Simulation summary

Crystal, Space group, Method, Formation enthalpy [eV per atom]
La₂NiAu, "P2₁/m, #11", r²SCAN, -0.6
Sc₂Ni, "Pnma, #62", r²SCAN, -0.3
YbNi4B, P6/mmm, r²SCAN, -0.4
copper silver selenide (AgCuSe), "Cm, #8", r²SCAN, -0.1